We ran r²SCAN+rVV10 on a C atom (in CH3AlCl; bonded to 3 H and Al) of reacted AlMe2Cl (split into CH3AlCl2 (with Cl from the slab, with no bond to the surface) and CH3 (on Si)) on Si(100)-(2×1):Cl with Cl–Si–Si–Cl dimers (surface coverage 0.85 nm⁻²) (remark: other products may be lower) and found that its length of the C–H bond is 1.09 Å, its length of the C–Al bond is 1.93 Å and its height above the topmost non-hydrogen atom of the adsorbate-free surface is 2.7 Å.
We ran r²SCAN+rVV10 on a C atom (in C4H10AlO; bonded to 3 H and Al) of reacted AlMe2(OiPr) (split into C4H10AlO (on Ru) and CH3 (on Ru)) on adsorbate-free Ru(0001) (surface coverage 0.99 nm⁻²) (remark: other products may be lower) and found that its length of the C–H bond is 1.09 Å, its length of the C–Al bond is 1.95 Å and its height above the topmost non-hydrogen atom of the adsorbate-free surface is 3.9 Å.
When a C atom (bonded to 3 H and C) of intact adsorbed EtSH on hydroxylated anatase TiO2(001), with 4.7 terminal OH per nm² (coverage 0.78 per nm²) is calculated with r²SCAN+rVV10 (remark: the real surface's full reconstruction is left out), the length of the C–H bond is 1.09 Å, the C-C bond distance is 1.52 Å and the height above the topmost non-hydrogen atom of the adsorbate-free surface is 2.3 Å.
When a C atom (bonded to 3 H and Si; one of 2 alike) of intact adsorbed SiMe2(NMe2)2 on bare RuAl(110) (coverage 1.00 per nm²) is calculated with r²SCAN+rVV10, the length of the C–H bond is 1.09 Å, the length of the C–Si bond is 1.87 Å and the height above the topmost non-hydrogen atom of the adsorbate-free surface is 3.1 Å.
We ran r²SCAN+rVV10 on a C atom (in C16H42N4Zr; bonded to 3 H and C; one of 8 alike) of reacted Zr(NEt2)4 (turned into C16H42N4Zr (with H2 from the slab, on O)) on hydroxylated α-cristobalite SiO$_{2}$(101) (single silanols, 4.9 OH/nm²) (surface coverage 0.61 nm⁻²) (remark: other products may be lower) and found that its length of the C–H bond is 1.09 Å, its C-C bond distance is 1.52 Å and its height above the topmost non-hydrogen atom of the adsorbate-free surface is 3.3 Å.
We ran r²SCAN+rVV10 on a C atom (bonded to 3 H and Si; one of 3 alike) of intact adsorbed SiMe3(NMe2) on bare Ge(100), with buckled dimers (p(2×2)) (coverage 0.78 per nm²) and found that its length of the C–H bond is 1.09 Å, its length of the C–Si bond is 1.86 Å and its height above the topmost non-hydrogen atom of the adsorbate-free surface is 2.9 Å.
We ran r²SCAN+rVV10 on a C atom (bonded to 2 H, C and S) of intact adsorbed BuSH on adsorbate-free Mo(110) (surface coverage 0.89 nm⁻²) (remark: at best metastable, as a reacted form is lower) and found that its length of the C–H bond is 1.09 Å, its C-C bond distance is 1.51 Å, its length of the C–S bond is 1.85 Å and its height above the topmost non-hydrogen atom of the adsorbate-free surface is 3.3 Å.
When a C atom (in C2H5; bonded to 3 H and C) of reacted ZnEt2 (split into C2H5Zn (on Co and Si) and C2H5 (on Si)) on (111)-oriented CoSi$_{2}$ with a bare surface ending in the atomic planes Si, Co, Si (surface coverage 0.91 nm⁻²) is calculated with r²SCAN+rVV10 (remark: other products may be lower), the length of the C–H bond is 1.09 Å, the C-C bond distance is 1.52 Å and the height above the topmost non-hydrogen atom of the adsorbate-free surface is 2.7 Å.
We ran r²SCAN+rVV10 on a C atom (bonded to H, C and N; C-C 1.37 Å, C-N 1.37 Å) of intact adsorbed pyrrole on bare α-Al2O3(0001) (coverage 0.73 per nm²) and found that its length of the C–H bond is 1.08 Å and its height above the topmost non-hydrogen atom of the adsorbate-free surface is 2.7 Å.
When a C atom (bonded to 3 H and C; one of 2 alike) of intact adsorbed acetylacetone (enol) on pristine ($\bar{1}$11) facet of m-HfO$_{2}$ (surface coverage 0.76 nm⁻²) is calculated with r²SCAN+rVV10 (remark: at best metastable, as a reacted form is lower), the length of the C–H bond is 1.09 Å, the C-C bond distance is 1.50 Å and the height above the topmost non-hydrogen atom of the adsorbate-free surface is 1.8 Å.
We ran r²SCAN+rVV10 on a C atom (in C7H12NOZr; bonded to 3 H and N; one of 2 alike) of the adsorbed product of the step O-Zr(C5H5)(NMe2)2* + H2O → O-Zr(C5H5)(NMe2)(OH)* + HNMe2 (earlier: ZrCp(NMe2)3 binds at O-H and loses NMe2 as HNMe2) on hydroxylated monoclinic ZrO2(-111), with 4.5 bridging OH per nm² (coverage 0.75 per nm²) (remark: the product may have lower forms) and found that its length of the C–H bond is 1.10 Å, its length of the C–N bond is 1.47 Å and its height above the topmost non-hydrogen atom of the adsorbate-free surface is 1.4 Å.
We ran r²SCAN+rVV10 on a C atom (bonded to H, 2 C and La; one of 15 alike) of gaseous tris(cyclopentadienyl)lanthanum (LaCp3) (isolated molecule) and found that its length of the C–H bond is 1.08 Å, its smallest bonded C–C distance is 1.41 Å, its d$_{max}$(C–C) is 1.42 Å and its length of the C–La bond is 2.82 Å.